Simulation summary

Compound	Symmetry	observed	Theory	Remark	Magnetic moment [μB/atom]
orthorhombic BaInAlSi	Ibca	-	r2SCAN meta-GGA	-	0.0
triclinic MoPNSe3	P1	-	r2SCAN+rVV10	-	0.0
monoclinic AlSi2Bi	Pm	-	r2SCAN+rVV10	-	0.0
triclinic Sb2SiS5	P-1	-	r2SCAN+rVV10	-	0.0
orthorhombic ordered ZnSnAs1.5P0.5	Fmm2	-	r2SCAN+rVV10	-	0.0
Ta2MoN	P21/c	-	r2SCAN meta-GGA	-	0.0
monoclinic Bi2RuO6	C2/c	-	r2SCAN meta-GGA	-	0.0
hexagonal CaS	P63/mmc	-	r2SCAN meta-GGA	-	0.0
CoMnO3	R-3	saturation moment per atom 0.144 μB (ilmenite, extrapolated to 0 K and infinite field)	r2SCAN meta-GGA	-	0.0
orthorhombic ZrFeAl4	Cmcm	-	r2SCAN meta-GGA	-	0.0
orthorhombic NiPt2	Immm	-	r2SCAN meta-GGA	-	0.6
rhombohedral CsMg(BF4)3	R3c	-	r2SCAN meta-GGA	-	0.0
rhombohedral RbBaNiIrO6	R-3m	-	r2SCAN meta-GGA	the magnetic order is undecided	0.4
orthorhombic La2VO5	Pnma	-	r2SCAN+U	the magnetic order is undecided	0.0
trigonal PtIn2GeS5	P32	-	r2SCAN+rVV10	-	0.0
tetragonal GeWO5	I4/mmm	-	r2SCAN+rVV10	-	0.0
tetragonal ZnMnCrTe3	P4mm	-	r2SCAN+rVV10	-	0.0
Zn2Sb2S5	P63/mmc	-	r2SCAN+rVV10	-	0.0
monoclinic Ba4CoS5	P21/c	-	r2SCAN meta-GGA	-	0.0
Bi2Cu2O5	R-3m	-	r2SCAN+rVV10	the magnetic order is undecided	0.0
monoclinic CaLaNiFeO6	Pc	-	r2SCAN+U	-	0.5
monoclinic Mn3Fe8O16	P2	-	r2SCAN+U	-	0.5
orthorhombic RbNaCoMnSe3	P212121	-	r2SCAN meta-GGA	-	0.0
monoclinic In2SbTe2	C2/m	-	r2SCAN+rVV10	-	0.0